{"formula": "NaTbO2", "sg": "R-3m, rhombohedral", "xc": "MACE-MPA-0 (machine-learned potential)", "remark": "without LO-TO splitting", "highest Γ-point phonon frequency [1/cm]": 458}
{"formula": "C6H4S4", "sg": "P-1", "case": "at 1 GPa", "xc": "r2SCAN+D3(BJ)", "remark": "without LO-TO splitting", "highest Γ-point phonon frequency [1/cm]": 3237}
{"formula": "Hf2Sn", "sg": "P63/mmc, hexagonal", "xc": "DFT-LDA", "remark": "without LO-TO splitting", "highest Γ-point phonon frequency [1/cm]": 190}
{"formula": "MoRh3Al2", "sg": "P4/mmm, tetragonal", "xc": "MACE-MPA-0 (machine-learned potential)", "remark": "without LO-TO splitting", "highest Γ-point phonon frequency [1/cm]": 352}
{"formula": "C26H8Cl2F14N2O4", "sg": "P-1", "xc": "rVV10", "remark": "without LO-TO splitting", "highest Γ-point phonon frequency [1/cm]": 3133}
{"formula": "KHgBr3", "sg": "Pm-3m, cubic", "xc": "DFT (PBEsol)", "remark": "without LO-TO splitting", "highest Γ-point phonon frequency [1/cm]": 158}
{"formula": "Rb2Na2Ag2SbP", "sg": "Pm, monoclinic", "xc": "PET-MAD-S 1.6+D3(BJ) (machine-learned potential)", "remark": "without LO-TO splitting", "highest Γ-point phonon frequency [1/cm]": 308}
{"formula": "InGa4P4Sb", "sg": "Imm2", "xc": "GFN1-xTB (tight binding)", "remark": "without LO-TO splitting", "highest Γ-point phonon frequency [1/cm]": 353}
{"formula": "CsSiS3", "sg": "P-1, triclinic", "xc": "PET-OMat-S (machine-learned potential)", "remark": "without LO-TO splitting", "highest Γ-point phonon frequency [1/cm]": 544}
{"formula": "LaSrO2Br", "sg": "I4mm", "xc": "DFT (PBEsol)", "remark": "without LO-TO splitting", "highest Γ-point phonon frequency [1/cm]": 437}
{"formula": "TaRh5", "sg": "Cmmm, orthorhombic", "xc": "PET-OMat-S (machine-learned potential)", "remark": "without LO-TO splitting", "highest Γ-point phonon frequency [1/cm]": 227}
{"formula": "Sr2LuFeO6", "sg": "Fm-3m, cubic", "xc": "MACE-MPA-0+D3(BJ) (machine-learned potential)", "remark": "without LO-TO splitting", "highest Γ-point phonon frequency [1/cm]": 649}
{"formula": "HfZrPt12In2", "sg": "I4/mmm, tetragonal", "xc": "MACE-MPA-0 (machine-learned potential)", "remark": "without LO-TO splitting", "highest Γ-point phonon frequency [1/cm]": 203}
{"formula": "YIrAl6", "sg": "P4/mmm", "xc": "DFT (r2SCAN)", "remark": "without LO-TO splitting", "highest Γ-point phonon frequency [1/cm]": 437}
{"formula": "VCu3", "sg": "Fm-3m, cubic", "xc": "hybrid DFT (HSE06)", "remark": "without LO-TO splitting", "highest Γ-point phonon frequency [1/cm]": 263}
{"formula": "Nb2Ni3", "sg": "I4/mmm, tetragonal", "xc": "PET-OMat-S (machine-learned potential)", "remark": "without LO-TO splitting", "highest Γ-point phonon frequency [1/cm]": 229}
{"formula": "C6H23N3NiO7Te", "sg": "P-1", "xc": "rVV10", "remark": "without LO-TO splitting", "highest Γ-point phonon frequency [1/cm]": 3338}
{"formula": "PtCu3Al", "sg": "Imm2, orthorhombic", "xc": "MACE-MPA-0 (machine-learned potential)", "remark": "without LO-TO splitting", "highest Γ-point phonon frequency [1/cm]": 283}
{"formula": "Fe2BiO", "sg": "I41/amd, tetragonal", "xc": "CHGNet 0.3.0 (machine-learned potential)", "remark": "without LO-TO splitting", "highest Γ-point phonon frequency [1/cm]": 440}
{"formula": "NiSi2", "sg": "Fm-3m", "xc": "DFT (PBEsol)", "remark": "without LO-TO splitting", "highest Γ-point phonon frequency [1/cm]": 330}
{"formula": "Nb3WPt4Si4", "sg": "Pm", "xc": "PET-OMat-S (machine-learned potential)", "remark": "without LO-TO splitting", "highest Γ-point phonon frequency [1/cm]": 417}
{"formula": "SiBr3At", "sg": "Pmn21, orthorhombic", "xc": "PET-MAD-S 1.6+D3(BJ) (machine-learned potential)", "remark": "without LO-TO splitting", "highest Γ-point phonon frequency [1/cm]": 467}
{"formula": "Ga3Al2N4As", "sg": "Cm, monoclinic", "xc": "SevenNet-0 (machine-learned potential)", "remark": "without LO-TO splitting", "highest Γ-point phonon frequency [1/cm]": 561}
{"formula": "BaSrIn2", "sg": "R3m", "xc": "DFT (PBEsol)", "remark": "without LO-TO splitting", "highest Γ-point phonon frequency [1/cm]": 140}
{"formula": "Cu3InS6", "sg": "Cmmm, orthorhombic", "xc": "MACE-MPA-0 (machine-learned potential)", "remark": "doubtful: it relaxed to a cell whose proportions differ from the given one's by over 8%; without LO-TO splitting", "highest Γ-point phonon frequency [1/cm]": 402}
{"formula": "C4H4O2", "sg": "P-1, triclinic", "case": "under 2 GPa", "xc": "HSE06+D3", "remark": "without LO-TO splitting", "highest Γ-point phonon frequency [1/cm]": 3160}
{"formula": "YSc2Te3", "sg": "P-3m1, trigonal", "xc": "MACE-MPA-0 (machine-learned potential)", "remark": "without LO-TO splitting", "highest Γ-point phonon frequency [1/cm]": 172}
{"formula": "Ti3PtAu2", "sg": "P4/mmm, tetragonal", "xc": "MACE-MPA-0 (machine-learned potential)", "remark": "without LO-TO splitting", "highest Γ-point phonon frequency [1/cm]": 197}
{"formula": "UIr3B2", "sg": "P6/mmm, hexagonal", "case": "+1.5% [0001] uniaxial strain", "xc": "DFT-LDA", "remark": "without LO-TO splitting", "highest Γ-point phonon frequency [1/cm]": 665}
{"formula": "Ta2ReS6", "sg": "Cm, monoclinic", "xc": "rVV10", "remark": "without LO-TO splitting", "highest Γ-point phonon frequency [1/cm]": 383}
{"formula": "Cd2Be3S3Se2", "sg": "Imm2", "xc": "PET-OMAD-S (machine-learned potential)", "remark": "without LO-TO splitting", "highest Γ-point phonon frequency [1/cm]": 572}
{"formula": "FeAg3", "sg": "Pm-3m, cubic", "xc": "WC", "remark": "not the ground state; without LO-TO splitting", "highest Γ-point phonon frequency [1/cm]": 206}